DFT results

At the DFT (PBEsol) level, the Ta$_2$WMoN$_4$ (010) surface (No. 8) (4.6 Å film) shows an electron work function of 3.56 eV.
According to TPSS, BiRuAl2O6 (R3) has a largest atomic spin magnetic moment of 0.765 μ_B.
According to DFT (PBEsol), a neutral vacant silicon site (next to 2 Ge and 2 Si) in ordered Si$_{0.5}$Ge$_{0.5}$ (No. 119) (30-atom cell, Si-rich) has a formation energy E$_f$ of 2.99 eV.
At the PBE+D4 level, Ga$_2$Se$_2$S (No. 1) shows an electron effective mass m* of 0.16 m₀.
According to DFT (PBE), the (010) surface of TiMo2 (Fmmm) (11.4 Å film) has a density of states N(E) averaged over approximately E$_F$ ± 0.2 eV of 1.114 states/eV per atom.
At the DFT (PBEsol) level, the (100) surface of WMo (Cmmm) (9.4 Å film) shows a ⟨d$_{NN}$⟩ of 2.638 Å, a film thickness (nucleus to nucleus) of 7.571 Å and a minimum atomic pair distance r$_{min}$ of 2.604 Å.
According to DFT (LDA), the InGa$_2$As$_2$Sb (11$\bar{2}$0) surface (No. 156) (6.3 Å film) (remark: doubtful: it includes the strain energy of another functional's geometry) has an E$_{surf}$ of 0.68 J m-2.
According to WC, the (100) surface of Ga2AlAsSb2 (Imm2) (4.3 Å film) (remark: doubtful: it includes the strain energy of another functional's geometry) has an E$_{surf}$ of 0.54 J m-2.